- BaSiF6 (space group R-3m): DFT-r2SCAN (remark: has imaginary modes) static dielectric constant ε0 7.3
- Mn2BaO4 (space group No. 11): r²SCAN+U Ba RMS displacement per axis at 298 K 0.089 Å, Mn RMS displacement per axis at 298 K 0.075 Å, O RMS displacement per axis at 298 K 0.085 Å
- Mg2Si2AsP3 (space group No. 5): DFT-r2SCAN elastic constant C46 5.6 GPa
- ordered GeSe0.5S1.5 (space group No. 8), conduction electrons: HSE06+SOC Seebeck coefficient α for a doping density of 1e+18/cm³ at 600 K -515 μV/K, Seebeck coefficient α for a doping density of 1e+19/cm³ at 600 K -319 μV/K, Seebeck coefficient α for a doping density of 1e+20/cm³ at 600 K -143 μV/K, Seebeck coefficient α for a doping density of 1e+21/cm³ at 600 K -66 μV/K
- Y3LaSe6 (space group No. 11), 600 K: r²SCAN+rVV10 a-axis lattice thermal conductivity 1.1 W/(m·K), b-axis lattice thermal conductivity 1.8 W/(m·K), lattice thermal conductivity along the c axis 1.3 W/(m·K)
- CrY2O6 (space group No. 15), hole transport: HSE06+SOC Seebeck coefficient α for a doping density of 1e+18/cm³ at 900 K 850 μV/K, Seebeck coefficient α for a doping density of 1e+19/cm³ at 900 K 652 μV/K, Seebeck coefficient α for a doping density of 1e+20/cm³ at 900 K 454 μV/K, Seebeck coefficient α for a doping density of 1e+21/cm³ at 900 K 254 μV/K
- BaMo2O14P3 (space group No. 9): r²SCAN+U and HSE06 largest longitudinal component of the piezoelectric stress tensor in any direction 0.21 C/m², longitudinal piezoelectric d constant maximised over direction 2.8 pC/N, maximum shear piezoelectric charge constant 3.3 pC/N, magnitude of dh 1.7 pC/N, longitudinal g_max 26.8 mV m/N, (k_t²)_max 0.4 %
- Sc2Ba3TeO9 (space group No. 186), 600 K: DFT-r2SCAN a-axis lattice thermal conductivity 1.5 W/(m·K), b-axis lattice thermal conductivity 1.5 W/(m·K), lattice thermal conductivity along the c axis 1.2 W/(m·K)